Computed values

crystal  symmetry  method  result
orthorhombic La3Ni2Si2  Immm  r2SCAN  electric field gradient Vzz at Ni -5.48 ×10²¹ V/m²; EFG asymmetry (Ni) 0.43; absolute value of eQV_zz/h at the nickel nucleus 21.5 MHz; highest-frequency Ni NQR line 11.1 MHz; electric field gradient Vzz at Si -0.90 ×10²¹ V/m²; EFG asymmetry (Si) 0.86
orthorhombic YCu3Ga2  Cmmm  r2SCAN  electric field gradient Vzz at Y 4.60 ×10²¹ V/m²; EFG asymmetry (Y) 0.39; electric field gradient Vzz at Ga 3.58 ×10²¹ V/m²; EFG asymmetry (Ga) 0.42; absolute value of eQV_zz/h at the gallium nucleus 14.8 MHz; highest-frequency Ga NQR line 7.62 MHz
orthorhombic Bi3GaTe6  Cmc2_1  r²SCAN+rVV10  electric field gradient Vzz at Ga -3.38 ×10²¹ V/m²; EFG asymmetry (Ga) 0.20; absolute value of eQV_zz/h at the gallium nucleus 14.0 MHz; highest-frequency Ga NQR line 7.03 MHz
orthorhombic YSc2Te  Cmcm  r²SCAN+rVV10  electric field gradient Vzz at Y 5.81 ×10²¹ V/m²; EFG asymmetry (Y) 0.65; electric field gradient Vzz at Sc -1.24 ×10²¹ V/m²; EFG asymmetry (Sc) 0.62; absolute value of eQV_zz/h at the scandium nucleus 6.59 MHz; highest-frequency Sc NQR line 1.36 MHz
TlNiInCl6  P312  r²SCAN+U+rVV10  electric field gradient Vzz at In 1.24 ×10²¹ V/m²; EFG asymmetry (In) 0.00; absolute value of eQV_zz/h at the indium nucleus 23.1 MHz; highest-frequency In NQR line 3.84 MHz; electric field gradient Vzz at Cl -11.2 ×10²¹ V/m²; EFG asymmetry (Cl) 0.51
trigonal cuprous phosphate  P-3m1  r2SCAN  electric field gradient Vzz at Cu 4.82 ×10²¹ V/m²; EFG asymmetry (Cu) 0.64; absolute value of eQV_zz/h at the copper nucleus 25.6 MHz; highest-frequency Cu NQR line 13.7 MHz; electric field gradient Vzz at P -1.20 ×10²¹ V/m²; EFG asymmetry (P) 0.00
trigonal RbNaGe2As2  P3m1  r²SCAN+rVV10  electric field gradient Vzz at Rb -7.66 ×10²¹ V/m²; EFG asymmetry (Rb) 0.00; absolute value of eQV_zz/h at the rubidium nucleus 24.7 MHz; highest-frequency Rb NQR line 12.4 MHz; electric field gradient Vzz at Na -0.088 ×10²¹ V/m²; EFG asymmetry (Na) 0.00
MnAu2Zn6  C2/m  r2SCAN  electric field gradient Vzz at Mn 3.28 ×10²¹ V/m²; EFG asymmetry (Mn) 0.05; absolute value of eQV_zz/h at the manganese nucleus 26.2 MHz; highest-frequency Mn NQR line 7.85 MHz
tetragonal CuInSiS4  I-4  r2SCAN  electric field gradient Vzz at Cu 0.67 ×10²¹ V/m²; EFG asymmetry (Cu) 0.00; absolute value of eQV_zz/h at the copper nucleus 3.59 MHz; highest-frequency Cu NQR line 1.79 MHz; electric field gradient Vzz at In 2.16 ×10²¹ V/m²; EFG asymmetry (In) 0.00
monoclinic PbAcAgS3  P2_1/m  r²SCAN+rVV10  electric field gradient Vzz at Ag 3.88 ×10²¹ V/m²; EFG asymmetry (Ag) 0.56; electric field gradient Vzz at Pb -12.3 ×10²¹ V/m²; EFG asymmetry (Pb) 0.07; electric field gradient Vzz at Ac -12.5 ×10²¹ V/m²; EFG asymmetry (Ac) 0.90
orthorhombic Ba2ZnSe3  Pnma  r²SCAN+rVV10  electric field gradient Vzz at Zn -2.62 ×10²¹ V/m²; EFG asymmetry (Zn) 0.00; absolute value of eQV_zz/h at the zinc nucleus 7.74 MHz; highest-frequency Zn NQR line 2.32 MHz
cubic NiCo2Se4  Fd-3m  r2SCAN  electric field gradient Vzz at Ni 0.00 ×10²¹ V/m²; electric field gradient Vzz at Co -2.57 ×10²¹ V/m²; EFG asymmetry (Co) 0.00; absolute value of eQV_zz/h at the cobalt nucleus 26.1 MHz; highest-frequency Co NQR line 5.60 MHz; electric field gradient Vzz at Se -0.18 ×10²¹ V/m²
orthorhombic CaMgGa  Pmmn  r2SCAN  electric field gradient Vzz at Ca 0.23 ×10²¹ V/m²; EFG asymmetry (Ca) 0.02; absolute value of eQV_zz/h at the calcium nucleus 0.227 MHz; highest-frequency Ca NQR line 0.049 MHz; electric field gradient Vzz at Mg 0.70 ×10²¹ V/m²; EFG asymmetry (Mg) 0.77
orthorhombic strontium orthoborate  Pnnm  r2SCAN  electric field gradient Vzz at B 2.69 ×10²¹ V/m²; EFG asymmetry (B) 0.05; absolute value of eQV_zz/h at the boron nucleus 2.64 MHz; highest-frequency B NQR line 1.32 MHz
Ba3Zn4Al4  I-43m  r2SCAN  electric field gradient Vzz at Ba -13.2 ×10²¹ V/m²; EFG asymmetry (Ba) 0.00; absolute value of eQV_zz/h at the barium nucleus 75.5 MHz; highest-frequency Ba NQR line 37.8 MHz; electric field gradient Vzz at Zn -1.46 ×10²¹ V/m²; EFG asymmetry (Zn) 0.00
tetragonal Sc4CoAl3  P4/mmm  r2SCAN  electric field gradient Vzz at Co 0.27 ×10²¹ V/m²; EFG asymmetry (Co) 0.00; absolute value of eQV_zz/h at the cobalt nucleus 2.79 MHz; highest-frequency Co NQR line 0.597 MHz
Na2ZrMo3O12  C2/c  r2SCAN  electric field gradient Vzz at Na 0.56 ×10²¹ V/m²; EFG asymmetry (Na) 0.35; absolute value of eQV_zz/h at the sodium nucleus 1.41 MHz; highest-frequency Na NQR line 0.719 MHz; electric field gradient Vzz at Zr 3.54 ×10²¹ V/m²; EFG asymmetry (Zr) 0.17
cubic Pd3S4  Fd-3m  r2SCAN  electric field gradient Vzz at S 0.72 ×10²¹ V/m²; EFG asymmetry (S) 0.00; absolute value of eQV_zz/h at the sulfur nucleus 1.20 MHz; highest-frequency S NQR line 0.600 MHz
monoclinic RbLiZnCl4  P2_1/m  r²SCAN+rVV10  electric field gradient Vzz at Rb -1.59 ×10²¹ V/m²; EFG asymmetry (Rb) 0.62; absolute value of eQV_zz/h at the rubidium nucleus 5.14 MHz; highest-frequency Rb NQR line 2.73 MHz; electric field gradient Vzz at Li 0.02 ×10²¹ V/m²; EFG asymmetry (Li) 0.98
rhombohedral YCu3S3  R-3  r2SCAN  electric field gradient Vzz at S 0.89 ×10²¹ V/m²; EFG asymmetry (S) 0.38; absolute value of eQV_zz/h at the sulfur nucleus 1.49 MHz; highest-frequency S NQR line 0.763 MHz
monoclinic Sc8Fe2Rh  C2/m  r2SCAN  electric field gradient Vzz at Fe -0.15 ×10²¹ V/m²; EFG asymmetry (Fe) 0.35; electric field gradient Vzz at Rh -21.8 ×10²¹ V/m²; EFG asymmetry (Rh) 0.77
hcp elemental sodium  -  r2SCAN  electric field gradient Vzz at Na 0.01 ×10²¹ V/m²
rhombohedral SiAsTe3  R-3  r²SCAN+rVV10  electric field gradient Vzz at Te 27.4 ×10²¹ V/m²; EFG asymmetry (Te) 0.25
monoclinic ZrCoZn3  P2_1/m  r2SCAN  electric field gradient Vzz at Zr 4.30 ×10²¹ V/m²; EFG asymmetry (Zr) 0.41; absolute value of eQV_zz/h at the zirconium nucleus 18.3 MHz; highest-frequency Zr NQR line 5.31 MHz; electric field gradient Vzz at Co 1.87 ×10²¹ V/m²; EFG asymmetry (Co) 0.34
monoclinic C8H12CuN6O8  P2_1/c  r²SCAN+rVV10  electric field gradient Vzz at Cu -12.6 ×10²¹ V/m²; EFG asymmetry (Cu) 0.02; absolute value of eQV_zz/h at the copper nucleus 67.2 MHz; highest-frequency Cu NQR line 33.6 MHz
BaFeRuP2  I-4m2  r2SCAN  electric field gradient Vzz at Ba -11.0 ×10²¹ V/m²; EFG asymmetry (Ba) 0.03; absolute value of eQV_zz/h at the barium nucleus 62.8 MHz; highest-frequency Ba NQR line 31.4 MHz; electric field gradient Vzz at Fe 1.56 ×10²¹ V/m²; EFG asymmetry (Fe) 0.12
monoclinic Ca8Pd2Sb  C2/m  r2SCAN  electric field gradient Vzz at Pd -3.56 ×10²¹ V/m²; EFG asymmetry (Pd) 0.25; absolute value of eQV_zz/h at the palladium nucleus 56.7 MHz; highest-frequency Pd NQR line 16.8 MHz; electric field gradient Vzz at Sb 14.3 ×10²¹ V/m²; EFG asymmetry (Sb) 0.52
trigonal HfTiBiP  P-3m1  r2SCAN  electric field gradient Vzz at Hf -3.01 ×10²¹ V/m²; EFG asymmetry (Hf) 0.00; absolute value of eQV_zz/h at the hafnium nucleus 245 MHz; highest-frequency Hf NQR line 52.5 MHz; electric field gradient Vzz at Ti -0.40 ×10²¹ V/m²; EFG asymmetry (Ti) 0.00
C12H16MgO8  P21/c  r²SCAN+rVV10  electric field gradient Vzz at Mg -1.06 ×10²¹ V/m²; EFG asymmetry (Mg) 0.26; absolute value of eQV_zz/h at the magnesium nucleus 5.09 MHz; highest-frequency Mg NQR line 1.51 MHz
tetragonal CaCoCuGe2  I-4m2  r2SCAN  electric field gradient Vzz at Ca -0.36 ×10²¹ V/m²; EFG asymmetry (Ca) 0.25; absolute value of eQV_zz/h at the calcium nucleus 0.359 MHz; highest-frequency Ca NQR line 0.076 MHz; electric field gradient Vzz at Co -4.62 ×10²¹ V/m²; EFG asymmetry (Co) 0.12
orthorhombic RaLuCuSe3  Cmcm  r²SCAN+rVV10  electric field gradient Vzz at Ra 8.35 ×10²¹ V/m²; EFG asymmetry (Ra) 0.65; electric field gradient Vzz at Lu 3.19 ×10²¹ V/m²; EFG asymmetry (Lu) 0.45; absolute value of eQV_zz/h at the lutetium nucleus 270 MHz; highest-frequency Lu NQR line 56.6 MHz
monoclinic Ni2IrZn  Cm  r2SCAN  electric field gradient Vzz at Zn -3.08 ×10²¹ V/m²; EFG asymmetry (Zn) 0.93; absolute value of eQV_zz/h at the zinc nucleus 9.10 MHz; highest-frequency Zn NQR line 2.43 MHz